Computed values

We ran PET-MAD-S 1.6+D3(BJ) (machine-learned potential) on Hf2Zr3SSe9 in Cm, no. 8 and found that its cell volume per atom is 25.0 A^3/atom.
We ran r²SCAN+D3(BJ) on TeP2O6F2 in P-3, no. 147 and found that its cell volume per atom is 14.0 A^3/atom.
When BeHg3S4 in P-43m is calculated with SevenNet-0 (machine-learned potential), the cell volume per atom is 23.1 A^3/atom.
We ran r²SCAN+rVV10 on intermetallic Ba4Au3 in R-3m, no. 166 and found that its cell volume per atom is 35.2 A^3/atom.
When tin telluride (SnTe3) in P4/nmm, no. 129 is calculated with r2SCAN meta-GGA, the cell volume per atom is 32.3 A^3/atom.
When CsAsH2 in Cm, no. 8 is calculated with r2SCAN meta-GGA, the cell volume per atom is 27.2 A^3/atom.
We ran HSE06 hybrid DFT on cesium copper fluoride (CsCuF3) in P4/mbm, no. 127 and found that its cell volume per atom is 17.1 A^3/atom.
When barium lead niobium oxide (BaPb2Nb2O8) in R3m, no. 160 is calculated with DFT (PBEsol), the cell volume per atom is 16.6 A^3/atom.